| compound | space group | system | theory | remark | result |
|---|---|---|---|---|---|
| InGaAl2N4 | Pm, no. 6 | - | PBE+D3(BJ) | - | average volume per atom 12 A^3/atom |
| lithium metaaluminate (LiAlO2) | P4_12_12, no. 92 | neutral Al self-interstitial, 32-atom simulation cell | HSE06@PBE | - | computed max. energy gap near EF 1.999 eV; computed E_LUMO − E_HOMO 1.299 eV; total magnetic moment per cell 1 μB; maximum atom-resolved spin moment 0.050 μB |
| Ga2AlSb3(11-20) surface | P3m1, no. 156 | 4.4 Å thick layer | DFT-PBE | - | specific surface energy 0.4 J m⁻² |
| TaWMoP3(11-20) surface | P3m1, no. 156 | 4.8 Å thick layer | DFT-PBEsol | - | WF 4.6 eV |
| Cd2PCl | P3m1, no. 156 | 2D form, N = 2 layers | PBE+D3(BJ) | doubtful | WF 4.5 eV |
| MnCu | R-3m | (11-20) surface, 9.0 Å film | DFT-PBEsol | not the ground state | mean density of states in a window of roughly ±0.2 eV centred on EF 0.866 states/eV per atom; spin polarization around the Fermi energy -46.49 %; maximum atom-resolved spin moment 3.914 μB |
| Li2PdO2 | Immm | - | DFT-PBE | - | computed max. energy gap near EF 1.169 eV; computed E_LUMO − E_HOMO 1.169 eV |
| PbO | P4/nmm | sheet, 4 layers | DFT-r2SCAN | - | electron affinity 2.5 eV |
| CdZnGa4O8 | F-43m, no. 216 | Ni atom occupying a Ga lattice site, substitution level 1/8 | DFT-r2SCAN | - | computed E_LUMO − E_HOMO 0.000 eV |
| Sn3Ge3SeS2Te3 | Cm | - | DFT-PBEsol | - | bulk modulus 43 GPa |
| bismuth oxyselenide (Bi2O2Se) | I4/mmm, no. 139 | - | DFT-HSE06 | - | computed max. energy gap near EF 1.151 eV; computed E_LUMO − E_HOMO 1.151 eV |
| AuInSe2 | R3m, no. 160 | 2D form, N = 2 layers | PBE+D3 | - | mean density of states in a window of roughly ±0.2 eV centred on EF 0.149 states/eV per atom |